{"compound": "a free-standing (112) film of 8 cation layers cut from tetragonal (P42/nmc) Hf0.5Zr0.5O2", "system": "indexed on a 3.6 × 3.6 × 5.2 Å cell, Hf and Zr in alternate planes, with 1 H2O taken up on each face per 37 Å² cell", "method": "LDA on r2SCAN+rVV10 geometries", "remark": "not checked against measurements", "parent-crystal ΔE vs. bulk monoclinic (P21/c) [meV per cation]": 84.7}
{"compound": "isolated slab with 8 metal-atom layers built from bulk ferroelectric Pca21 HfO2 in the (011) orientation", "system": "c-axis polarization, 2 H2O added to each side of the slab, in-plane cell area 37 Å²", "method": "r2SCAN+rVV10", "remark": "not checked against measurements", "parent-crystal ΔE vs. bulk monoclinic (P21/c) [meV per cation]": 44.8}
{"compound": "free-standing (001) slab of tetragonal (P42/nmc) ZrO2 with 6 cation layers", "system": "indexed with a = 3.6 Å, b = 3.6 Å, c = 5.2 Å, 1 × (3 O → 2 N) per face per 26 Å² cell", "method": "one-shot HSE06 on r2SCAN+rVV10 orbitals and geometries", "remark": "not checked against measurements", "parent-crystal ΔE vs. bulk monoclinic (P21/c) [meV per cation]": 96.6}